First-principles data

Task: estimate the PBEsol result for TiGeSi₂N₄O₂ [P1] (remark: doubtful: it includes the strain energy of another functional's geometry).
Answer: formation energy referenced to the Cm phases of GeSiN₂O and TiSiN₂O 26.05 meV atom⁻¹